formula; space group; system; theory; remark; result
Ta₄VC₅; R-3m, no. 166; -; DFT (PBE); -; D(E) averaged from about 0.2 eV below to about 0.2 eV above E_F 0.383 states/eV per atom
AlPO4; I-4; -; DFT (PBEsol); -; calculated direct band gap 5.790 eV
Ta₃Nb₃CN₂; P3m1, no. 156; -; MACE-MPA-0 (machine-learned potential); -; V/N 13.6 A^3/atom
Co2AgAl3; Cm; at 4.5 GPa; DFT (PBE); -; V/N 13.2 A^3/atom
Hf7V; P-6m2; +1% biaxial strain in the (0001) plane; DFT (PBEsol); doubtful; ε_⊥ (normal to the (0001) plane) -0.926 %
Ag2InSb; Pmma; -; DFT (PBEsol); doubtful: it includes the strain energy of another functional's geometry; formation energy from the elements 0.05 eV/atom
Ca₃CdO₄; Cmmm, no. 65; -1.5% uniaxial strain along [100]; PET-OMAD-S (machine-learned potential); -; V/N 13.2 A^3/atom
BiNbAs2Cl2; P-6m2; -; optB88-vdW; -; V/N 23.3 A^3/atom
TiNbCu₃; I4mm, no. 107; +1.5% biaxial strain in the (001) plane; DFT (PBEsol); -; V/N 13.8 A^3/atom
ScNbSi₂; Pmc2₁, no. 26; -0.5% biaxial strain in the (001) plane; DFT (PBE); -; "largest Si–ligand distance in the first coordination shell 2.850 angstrom; ε_⊥ (normal to the (001) plane) 0.442 %"
ScAsO₄; I-4, no. 82; -; DFT (PBE); -; lowest ω_opt(Γ) (< 0 if imaginary) 64.33 1/cm
HfZrGe₂O₈; P2, no. 3; -; DFT (PBE); -; electron effective mass 0.64 m₀